DFT results

We ran PET-OMAD-S (machine-learned potential) on Ca3CdF8 (Pm-3m) and found that its ΔE_mix vs. Fm3̄m CaF₂ and Fm3̄m CdF₂ is 0.975 meV/atom.